At the SevenNet-0 (machine-learned potential) level, rhombohedral Cu3InO2 (space group R-3m) (remark: doubtful: it relaxed to a cell whose proportions differ from the given one's by over 8%) shows a lowest q = 0 optical phonon frequency ν_opt (minus sign if imaginary) of 81.44 cm^-1. According to GGA-PBEsol, orthorhombic GaIn2PAs2 (space group Imm2) has a lowest q = 0 optical phonon frequency ν_opt (minus sign if imaginary) of 48.33 cm^-1. According to GGA-PBEsol, orthorhombic ordered Mo0.5W0.5Si2 (space group Cmmm) has a lowest q = 0 optical phonon frequency ν_opt (minus sign if imaginary) of 176.0 cm^-1. According to MACE-MPA-0 (machine-learned potential), Nb3Mo4 (space group C2/m) has a lowest q = 0 optical phonon frequency ν_opt (minus sign if imaginary) of 123.5 cm^-1.